First-principles data

According to ωB97X-D3(BJ), gaseous SbMe2(OiPr)⁺ (doublet, cation of: isopropoxodimethylantimony) has a centre-to-ligand Sb–C distance of 2.112 angstrom, a distance between Sb and O of 1.896 angstrom, a C–Sb–C angle of 111 °, a smallest ∠(C–Sb–O) of 100 ° and a largest ∠C–Sb–O of 106 °.